Simulation summary

Within HSE, an Ag_{Ti} center (site 2 of 4) in Ti₅NbC₃ (space group No. 12) (1 in 20) is found to have a substitution energy E_sub of 3.62 eV.
Within r2SCAN+D3(BJ)+SOC, a La_{Ba} center (6-fold site) in Ba₄RhO₆ (space group No. 139) (1 in 12) (remark: doubtful: it includes the strain energy of another functional's geometry) is found to have a substitution energy E_sub of -2.55 eV.
Within HSE, a P_{N} center (next to 3 W and 3 Y) in YWN₂ (space group No. 62) (1 in 16) is found to have a substitution energy E_sub of 2.58 eV.
A Cd_{Ga} center (site 3 of 4) in InGa₂P₃ (space group No. 156) (1 in 12) was studied in r²SCAN (remark: doubtful), where its substitution energy E_sub equals 1.38 eV.
Within GGA-PBEsol, Si substituting for Ga in rock-salt GaTe (space group Fm-3m) (1 in 27) is found to have a substitution energy E_sub of 0.81 eV.
A Cd_{In} center (next to 4 Ag, 2 Au and 3 In) in Au₃Ag₄In₅ (space group No. 8) (1 in 15) was studied in r²SCAN, where its substitution energy E_sub equals -0.01 eV.
Within r2SCAN+rVV10, a Fe_{Nb} center in Cr3Si-type triniobium aluminide (1 in 24) is found to have a substitution energy E_sub of 0.92 eV.
Within GGA-PBEsol, a Te_{As} center (site 3 of 3) in Al₅BN₃As₃ (space group No. 156) (1 in 12) is found to have a substitution energy E_sub of 1.03 eV.
A Cu_{Pd} center (12-fold site) in Pd₅InGe (space group No. 123) (1 in 20) was studied in optPBE-vdW (remark: doubtful: it includes the strain energy of another functional's geometry), where its substitution energy E_sub equals 0.30 eV.
A Sn_{Sb} center (next to 4 Ga) in Ga₂AlSb₃ (space group No. 157) (1 in 18) was studied in HSE (remark: doubtful: it includes the strain energy of another functional's geometry), where its substitution energy E_sub equals 1.05 eV.
A Ca_{Ru} center in CsCl-type ruthenium monosilicide (1 in 16) was studied in LDA (remark: doubtful: it includes the strain energy of another functional's geometry), where its substitution energy E_sub equals 3.78 eV.
A Ni_{Cu} center (8-fold site) in Ca₂MgCu₃Sn₄ (space group No. 21) (1 in 9) was studied in GGA-PBEsol, where its substitution energy E_sub equals -0.02 eV.
Within PET-OMAD-S (machine-learned potential), a Bi_{Ge} center (next to 5 Ge, 2 Ta and 3 W) in Ta₂WGe₆ (space group No. 21) (1 in 24) is found to have a substitution energy E_sub of 2.38 eV.
Within GGA-PBEsol, a La_{Am} center in americium antimonide (AmSb) (space group No. 166) (1 in 14) is found to have a substitution energy E_sub of -0.73 eV.
Within HSE, Cu substituting for Au (5-fold site) in YAu2Al4Si (space group P4/nmm) (1 in 8) is found to have a substitution energy E_sub of 0.84 eV.
Within vdW-DF, a Pt_{Ir} center in BaIr₂Ga₉ (space group No. 191) (1 in 4) (remark: doubtful: it includes the strain energy of another functional's geometry) is found to have a substitution energy E_sub of 0.18 eV.
Within r2SCAN+rVV10, a Mo_{V} center in V₂W (space group No. 227) (1 in 16) (remark: doubtful: it includes the strain energy of another functional's geometry) is found to have a substitution energy E_sub of 0.58 eV.
Within HSE, a Ta_{Nb} center (site 1 of 2) in Nb₄ZnAlC₂ (space group No. 187) (1 in 16) is found to have a substitution energy E_sub of 0.01 eV.
Within MACE-MPA-0 (machine-learned potential), an Ag_{Cu} center in NiAs-type SnCu (1 in 16) is found to have a substitution energy E_sub of 0.26 eV.
Within HSE, K substituting for Ba (10-fold site) in BaHBr2 (space group P2/m) (1 in 8) (remark: doubtful: it includes the strain energy of another functional's geometry) is found to have a substitution energy E_sub of 5.07 eV.
A Ge_{Mg} center in trirutile-type magnesium tantalate (1 in 4) was studied in GGA-PBEsol, where its substitution energy E_sub equals 4.50 eV.
Within r²SCAN, As substituting for Sb in CdSb2O6 (space group P-31m) (1 in 6) (remark: doubtful) is found to have a substitution energy E_sub of 0.93 eV.
An Au_{Ti} center in C11b Ti₂Pd (1 in 18) was studied in optB88-vdW (remark: doubtful: it includes the strain energy of another functional's geometry), where its substitution energy E_sub equals 0.35 eV.
Within r2SCAN+rVV10, a Ge_{Ni} center in trirutile-type nickel tantalate (1 in 4) is found to have a substitution energy E_sub of 1.47 eV.
A Hg_{In} center in Ti₆MnIn₂ (space group No. 189) (1 in 6) was studied in GGA-PBEsol, where its substitution energy E_sub equals 0.32 eV.
Within HSE, Mo substituting for V in ZrVAg (space group P4/nmm) (1 in 8) is found to have a substitution energy E_sub of -0.26 eV.
Within PET-OMat-S (machine-learned potential), Pd substituting for Au (site 1 of 2) in AuIn2 (space group P31m) (1 in 9) is found to have a substitution energy E_sub of -0.50 eV.
Within PET-OMat-S (machine-learned potential), an Ag_{Mg} center (site 2 of 5) in Mg₁₄InSn (space group No. 123) (1 in 28) is found to have a substitution energy E_sub of -0.35 eV.
A Sn_{Si} center (site 2 of 2) in Mg₃Y₂Si₃N₈ (space group No. 6) (1 in 6) was studied in LDA (remark: doubtful: it includes the strain energy of another functional's geometry), where its substitution energy E_sub equals 3.80 eV.
A Cr_{Al} center in MoSi2-type Au₂Al (space group No. 139) (1 in 9) was studied in MACE-MPA-0 (machine-learned potential), where its substitution energy E_sub equals 1.09 eV.
Within HSE06+D3(BJ), a Te_{S} center (next to 3 Hf) in HfTaS₂Se₂ (space group No. 156) (1 in 8) (remark: doubtful: it includes the strain energy of another functional's geometry) is found to have a substitution energy E_sub of 1.74 eV.
Within r²SCAN, a Ga_{Si} center (site 2 of 4) in WSi₄C₅ (space group No. 156) (1 in 16) is found to have a substitution energy E_sub of 1.90 eV.